{"formula": "CaF2", "sg": "No. 225", "case": "fluorine divacancy (Vac_{F}–Vac_{F}), lowest formation energy configuration for each q", "xc": "DFT-r2SCAN", "remark": "the supercell may bias an open shell's anisotropy; not checked against measurements", "lowest (most negative or least positive) strain derivative of the formation energy among defect orientations, (001) biaxial tension, charge state +1, Fermi level at the valence band maximum [meV/%]": -16, "(dE_f/dε_∥)_max over orientations, (001) biaxial strain, tension positive, q = +1, EF = E_VBM [meV/%]": -14, "strain derivative of the defect formation energy for uniaxial stress along [110] (tensile strain positive), charge state +1, EF at the VBM, minimum over defect orientations [meV/%]": -8, "maximum strain derivative of the defect formation energy over orientations, uniaxial tension along [110], charge state +1, Fermi level at the VBM [meV/%]": -1}
{"formula": "baddeleyite (ZrO2)", "case": "La–Ta defect pair (La_{Zr}–Ta_{Zr}), lowest formation energy configuration for each q", "xc": "DFT-HSE06", "remark": "the supercell may bias an open shell's anisotropy; not checked against measurements", "biaxial strain coefficient of the formation energy ((001) plane, tensile strain positive) in charge state -1, Fermi energy at the valence-band maximum [meV/%]": -229, "slope of defect formation energy vs. tensile strain, uniaxial stress along [100], charge -1, Fermi level at the valence band edge [meV/%]": -98}
{"formula": "rhombohedral perovskite AlLaO3", "case": "Ca–Ca defect pair (Ca_{La}–Ca_{La}), lowest formation energy configuration for each q", "xc": "DFT-HSE06", "remark": "rough, as the host's stress is far from linear; the supercell may bias an open shell's anisotropy; not checked against measurements", "biaxial strain coefficient of the formation energy ((001) plane, tensile strain positive) in charge state -1, Fermi energy at the valence-band maximum [meV/%]": 81, "strain derivative of the defect formation energy for uniaxial stress along [100] (tensile strain positive), charge state -1, EF at the VBM, minimum over defect orientations [meV/%]": -37, "maximum strain derivative of the defect formation energy over orientations, uniaxial tension along [100], charge state -1, Fermi level at the VBM [meV/%]": 56}